Simulation summary

formula & space group & system & theory & result \\
\hline
gamma-MoC & P-6m2 & (20-21) surface & r2SCAN & surface energy σ 3.42 J/m² \\
tetragonal MnTa2 & I4/mmm, tetragonal & - & r2SCAN & formation enthalpy -0.07 eV per atom \\
tetragonal CdMg4S5 & I-4m2, tetragonal & - & HSE06 & calculated minimum direct energy gap 3.74 eV \\
tetragonal AgGaSe4Zn2 & I-42m, tetragonal & gap: HSE06, wavelength: 589, thickness: 500 & an independent-particle absorption spectrum (r²SCAN, shifted to HSE06's gap) & calculated offset of the absorption edge above Eg 0.07 eV; refractive index at 589 nm 2.86; birefringence (λ = 589 nm) 0.024 \\
LaScGe2O7 & C2 & - & r2SCAN & shear modulus 50 GPa; Young's modulus of elasticity 131 GPa \\
rhombohedral AgAl2Y & R-3m, rhombohedral & - & r2SCAN & K0 91 GPa \\
Ti4BN2 & Cmcm & - & anisotropic Eliashberg theory in r²SCAN & r2SCAN superconducting critical temperature from the anisotropic Eliashberg equations 0.0 K \\
BaSnS3 & Pnma & - & r²SCAN+rVV10 & calculated minimum direct energy gap 1.36 eV \\